Simulation summary

gas-phase dissociative ionization e⁻ + Te(NMe2)(OH) → Te(NMe2) + OH⁺ + 2 e⁻ / ωB97M-V//ωB97X-D3(BJ) (remark: not checked against measurements) / 0 K thermochemical threshold energy 15.69 eV
Ga-substituted m-phase Hf₀.₅Zr₀.₅O₂ (P21/c) with a Ga cation fraction of 6.25% and a compensating O-vacancy fraction of 1.56%, in-plane cell vectors of the polar phase's (001) plane scaled by -1% biaxial strain, own orientation of lowest energy, one special quasi-random Hf₁₅Zr₁₅Ga₂O₆₃ cell / LDA (remark: not checked against measurements) / minimum pseudocubic lattice parameter 4.936 Å / intermediate pseudocubic lattice parameter 5.133 Å / length of the longest pseudocubic cell edge 5.259 Å
gaseous Ge(iBu)Cl3 / PBE0-D3(BJ) / dipole moment of the molecule, μ 3.32 D / HOMO eigenvalue -8.79 eV / computed HOMO-LUMO separation 7.49 eV / zero-point vibrational energy (ZPVE) 332.5 kJ/mol / standard entropy S° at 298 K 455 J/(mol K) / harmonic wavenumber of the strongest infrared band 429 cm-1
Al₂O₃ on InGaZnO₄ (both amorphous), O atom (bonded to 1 H at 0.98 Å, 1 Al at 1.94 Å and 1 Ga at 1.94 Å; bonded to the added H; 0.9 Å into the amorphous InGaZnO4 from the interface) at a Ga vacancy with added 2 H (charge -1; 2.0 Å into the amorphous InGaZnO4 from the interface) in a stack / PBEsol ΔSCF on HSE06 geometries (remark: atoms' shifts narrowly missed their lab check; one small model of the interface; includes a wider rearrangement of the stack; a lower structure may be missing) / E_B(O 1s, with defect) − E_B(O 1s, same atom without defect) 0.93 eV / initial-state part of the defect-induced O 1s BE shift (same atom, with vs. without the defect) 0.42 eV / final-state contribution to the O 1s core-level shift relative to the same atom without the defect 0.51 eV